Simulation summary

Formula & Space group & Theory & Remark & Electron band mass [mₑ] \\
\hline
CrGaV$_{2}$O$_{8}$ & C2/m & DFT-r2SCAN & - & 1.42 \\
ordered In$_{0.6}$Al$_{0.4}$P$_{0.2}$As$_{0.8}$ & R3m & DFT-PBEsol & - & 0.04 \\
SrAl2S4 & I422 & DFT-PBEsol & - & 0.45 \\
Fr$_{2}$NbSeCl$_{5}$ & I4mm & r2SCAN+D3(BJ)-ATM & - & 2.30 \\
Ag$_{2}$ZnCl$_{4}$ & I$\bar{4}$2m & EV93 & - & 0.42 \\
CaWS$_{4}$ & I4$_{1}$/a & DFT-PBEsol & - & 0.87 \\
ordered Sc$_{0.2}$In$_{0.6}$Al$_{0.2}$N & R3m & DFT-r2SCAN & - & 0.16 \\
ordered ScGe$_{0.5}$Sn$_{0.5}$O$_{3}$ & R3 & DFT-PBEsol & - & 0.82 \\
CaHgBr$_{2}$ & R$\bar{3}$m & DFT-PBEsol & - & 0.60 \\
PbSn5Te6 & C2/m & DFT-HSE06 & doubtful & 0.12 \\
Tl$_{2}$SnPbS$_{3}$ & Cm & r2SCAN+rVV10+SOC & doubtful: the gap is so narrow that the bands may be inverted & 0.21 \\
ordered CsK$_{0.5}$Rb$_{0.5}$AuP & Pm & DFT (LDA) & - & 0.40 \\